rev-vdW-DF2 predicts that Pd at one outermost-plane Si site of the Si-terminated hexagonal MoSi2(10-11) slab has a Pd height above the topmost atoms of the clean surface of 0.20 angstrom, a shift of Pd from its lattice site of 0.26 angstrom, a r(Pd–nearest Si) of 2.37 angstrom, a r(Pd–nearest Mo) of 2.77 angstrom, a q_Bader(Pd) of -0.41 e and a maximum atomic displacement d_max in the host of 0.16 angstrom.